DFT results

According to rev-vdW-DF2, solid In(Me)3 (molecular crystal, space group R3) (remark: this method missed its lab check on differences between like compounds; melting and decomposition are ignored; this method overstates metal-organics' vapor pressures, on average over tenfold; a very soft mode may overstate the entropy and pressure; this functional's sublimation energies depend on the pseudopotentials) has a log10 of the vapor pressure in Pa (-75 °C) of -0.7, a log10 of the vapor pressure in Pa (-25 °C) of 2.4, a log10 of the vapor pressure in Pa (25 °C) of 4.4 and a sublimation temperature at a vapor pressure of 1 Torr of 242 K. According to B2GP-PLYP-D3(BJ)//ωB97X-D3(BJ), the unimolecular decomposition of GaClBr2(g) to GaBr2(g) and Cl(g) (remark: not checked against measurements) has a bond dissociation energy at 0 K of 4.02 eV. At the ωB97X-D3(BJ) level, gaseous GeF(NH2)⁺ (doublet, cation of: amidofluorogermanium) shows a Ge-F distance of 1.714 Å, a Ge-N distance of 2.159 Å and a F-Ge-N angle of 86 degrees. According to DFT (r2SCAN), an O atom (bonded to 1 Ga and 2 Zn at 1.82 to 1.93 Å) in amorphous InGaZnO4 (defect-free, quenched sample 1) (remark: such values missed their lab check; a learned potential made the glass) has a quadrupole coupling C_Q of ¹⁷O of 4.93 MHz and a field-gradient asymmetry η of 0.16. At the r2SCAN-D4/SMD//B3LYP-D4 level, the Si-N cleavage reaction in silicon nitride wet etching by aqueous OH⁻ (model cluster Si(NH2)3-NHSi(OH)3) (3 additional explicit water molecules, 1 M etchant, associative mechanism) (remark: this method missed its lab check; the change with temperature is unreliable; ωB97M-V's Si-N barriers are far below those from measured etch rates) shows a log10 of the Eyring rate per bond in s⁻¹ (80 °C, 1 mol/L of etchant) of 5.3. At the r2SCAN+rVV10 level, the reaction MoCl5 → MoCl4* + Cl* at a full inhibitor layer of butylphosphonic acid (bound by BuPO3H2 + OH* → PC4H10O3* + H2O; 1.4 per nm²), less one molecule per cell, on amorphous WO3 with 4.1 OH per nm² (a model of tungsten's native oxide) (1.46 nm² cell) (remark: an unconfirmed saddle; one patch of a glass that a learned potential made) shows a Bader charge of the reacting W atom at the transition state of 3.00 e, a Bader charge of the reacting O atom at the transition state of -0.96 e, a Bader charge of the reacting Mo atom at the transition state of 2.21 e and a Bader charge of the reacting Cl atom at the transition state of -0.54 e. According to DFT (r2SCAN), an O atom (of a hydroxyl; neighbours In at 2.13 Å (which has 6 O), In at 2.15 Å (4 O), In at 2.31 Å (5 O); H at 0.992 Å; 0.99 Å from the defect) at interstitial H (charge -1; as a hydroxyl; nearest metals Ga at 2.4 Å, In at 2.4 Å, In at 2.7 Å, Ga at 2.9 Å and In at 2.9 Å) in amorphous In-Ga-Zn oxide (In:Ga:Zn = 5:1:3) (remark: such values missed their lab check; a learned potential made the glass; the structure isn't a minimum in HSE06; metals trap two of the electrons, and in HSE06 such forms are almost never as stable as charge +1; includes a lasting rearrangement of the glass) has a quadrupole coupling C_Q of ¹⁷O of -4.42 MHz and a field-gradient asymmetry η of 0.72. At the r2SCAN+rVV10//rev-vdW-DF2 level, OH adlayer/TiSi(210) (Si-terminated, b < c < a) (in-plane cell area 0.97 nm²) (remark: not checked against measurements; at best metastable in rev-vdW-DF2) shows a mean formation energy per adsorbate (8.2 per nm², against H2O(g) and H2(g)) of -0.98 eV and a mean formation energy per adsorbate (10.3 per nm², against H2O(g) and H2(g)) of -0.96 eV. At the r2SCAN+rVV10 level, a short-circuited Pt(001)/PbTiO3(001)/Pt(001) capacitor with a tetragonal P4mm film (17 cation planes thick, ending in PbO, fcc Pt strained to fit the film, abrupt single-domain model, with La in place of all the outermost cations at its top interface) (remark: not checked against measurements; carriers spilled into the film in r2SCAN+rVV10, so barriers and fields reflect a pinned band edge, not the interface) shows a voltage on the top electrode that makes both polarities equally stable (to first order) of -0.58 V. According to r2SCAN+rVV10, the reaction Si-N + H2S → Si-SH + H-N of one molecule with one Si-N bond in non-crystalline Si3N4 (FS of the reaction at a single 1.78 Å bond chosen for low E_TS, 4 N around the attacked Si and 3 Si around the leaving N, its other bonds at 116° and 125° to this one) (remark: a learned potential made the glass; other bonds change too; the molecule splits at another bond first; the attacked bond doesn't fully break) has a distance from the attacked Si to the leaving N of 2.13 Å, a distance from the attacked Si to the molecule's S of 2.28 Å, a distance from the molecule's S to the transferred H of 2.34 Å and a distance from the leaving N to the transferred H of 1.03 Å. At the RPBE//r2SCAN+rVV10 level, the etch reaction ZrF4(s) + 2 PMe3(g) → ZrF4(PMe3)2(g) of bulk solid phase of ZrF4 (C2/c) (remark: only r2SCAN+rVV10 has a lab check's verdict) shows an overall reaction energy per atom removed of -0.28 eV. According to PBEsol on r2SCAN+rVV10 geometries, a shorted capacitor of tetragonal (P4mm) KNbO3 (001) between SrO-ended SrVO3(001) electrodes (17 cation planes thick, ending in NbO2, cubic perovskite SrVO3 strained to fit the film, abrupt single-domain model) (remark: the same calculation in HSE06 missed its lab check; sensitive to the k-mesh; carriers spilled into the film in r2SCAN+rVV10, so barriers and fields reflect a pinned band edge, not the interface) has an electron barrier (interface that the polarization points away from) of -0.28 eV, an electron barrier (interface that the polarization points toward) of -0.40 eV, a hole barrier (interface that the polarization points away from) of 1.82 eV and a hole barrier (interface that the polarization points toward) of 1.95 eV. At the rev-vdW-DF2//r2SCAN+rVV10 level, the etch step (*Ge)2GeF2 + H2O(g) → (*Ge)GeF2(OH) + *GeH (H2O breaking the Ge-Ge back bond; once the site has reacted with 1 HF) on H-terminated Ge(100)-(2×1) (one H per dimer atom) (simulation cell of 1.28 nm²) (remark: r2SCAN+rVV10 missed its lab check on barriers) shows an activation barrier (from the adsorbed state) of 1.52 eV, a transition-state energy (relative to the separated reactants) of 1.18 eV, a reverse barrier of 0.89 eV and an overall barrier (largest rise from any state to a later one) of 1.52 eV. According to scalar-relativistic ωB97M-V, an isolated system of one neutral boron atom and one neutral tungsten atom (lowest electronic state found, relative to the separated-atom limit) (remark: not checked against measurements) has an interaction energy (0.45 Å apart) of 791.6 eV, an interaction energy (0.5 Å apart) of 576.5 eV and an interaction energy (0.6 Å apart) of 323.2 eV. At the ωB97X-D3(BJ) level, gaseous Bi(SH)2⁻ (singlet, anion of: bis(sulfanyl)bismuth) shows a Bi-S distance (center to ligand) of 2.549 Å and a S-Bi-S angle of 100 degrees. According to RPBE//rev-vdW-DF2, SiH2OC(CH3)(CHC(CH3)(O))* → acac* + SiH2* on the Ru/Si-terminated (110) surface of CsCl-type RuSi (acac: acetylacetonate) has an activation barrier from the adsorbed reactant of 1.03 eV. According to hybrid DFT (HSE06), Pca2_1 HfO2:Ta with 12.5% Ta and 3.12% charge-compensating vacancies, both on the cation sublattice (zero external stress, random alloy modelled by one Hf27Ta4O64 SQS) (remark: not checked against measurements) has a mean optical permittivity of 4.50. According to r2SCAN with semicore states, an In atom (bonded to 6 O at 2.09 to 2.61 Å) in amorphous multicomponent oxide with In, Ga and Zn cations in a mole ratio of 2:1:2 (pristine structure from quench run 3) (remark: such values missed their lab check, which had only other elements; a learned potential made the glass) has a quadrupole coupling C_Q of ¹¹⁵In of -251 MHz. At the RPBE level, a Si dangling bond (three Si back bonds) near the interface of HfO2/SiO2/Si(001) (0.6 Å into the Si from interface 4, the lower (001) face of Si against SiO2, total charge 0, reaction: Si• + HF → Si-F + H) (remark: one path at one site in one model; the released atom ends up bonded, not free; the reactants have a lower arrangement; not checked against measurements) shows a forward barrier of 1.10 eV and a reaction energy (final less initial state) of 0.01 eV. At the DFT (r2SCAN) level, an O atom (bonded to 2 In and 2 Ga; 3.37 Å from the defect) at interstitial H (charge +1; as a hydroxyl; nearest metals Ga at 2.4 Å, In at 2.6 Å, In at 2.9 Å, In at 2.9 Å and In at 3.1 Å) in amorphous multicomponent oxide with In, Ga and Zn cations in a mole ratio of 3:2:1 (remark: not checked against measurements; a learned potential made the glass; includes a lasting rearrangement of the glass; without the cell's charged background, about 0.2 eV higher per unit of positive charge; with the core hole its sign may differ) shows an initial-state O 1s binding-energy shift (relative to its element's mean in the defect-free film) of 0.56 eV and an initial-state O 1s binding-energy shift (relative to the same atom without the defect) of 0.09 eV. At the dielectric-dependent range-separated hybrid r2SCAN level, Pt on Se's site in free-standing monolayer 2H-MoSe2 (remark: a charge is only barely stable) shows a most stable charge with Fermi level in mid gap of 0.00 e, a highest stable charge of 1 e and a lowest stable charge of -1 e. According to optB88-vdW//rev-vdW-DF2, H2O* dissociation to OH* and H* on the Al/Ni-terminated NiAl(110) surface at a preadsorbed O coverage of 10.7 nm⁻² (in-plane cell area 0.94 nm²) (remark: the same calculation in rev-vdW-DF2 missed its lab check on clean surfaces' barriers; the surface itself rearranges; the barrier may be too high, as the path starts above the reactants' lowest state) has an activation barrier from the adsorbed reactant of 1.14 eV. According to PBE0-D3(BJ)//ωB97X-D3(BJ), the SeCl + SH dissociation channel of the isolated SeCl(SH) molecule (remark: not checked against measurements) has a bond dissociation energy at 0 K of 2.44 eV. At the r2SCAN-D4//ωB97X-D3(BJ) level, the MoH2Cl⁻ + Cl dissociation channel of electron attachment to an isolated MoH2Cl2 molecule (remark: not checked against measurements) shows a thermochemical threshold energy at 0 K of 2.22 eV.